- Nb3VO10 in P1: PET-OMAD-S (machine-learned potential) (remark: doubtful: the cell and its end members may not have kept one structure) alloy formation enthalpy from the C2/m parent compounds Nb2O5 and V2O5 17.99 meV per atom
- NbV3O10 in P1: PET-OMAD-S (machine-learned potential) (remark: doubtful: the cell and its end members may not have kept one structure) alloy formation enthalpy from the C2/m parent compounds Nb2O5 and V2O5 21.47 meV per atom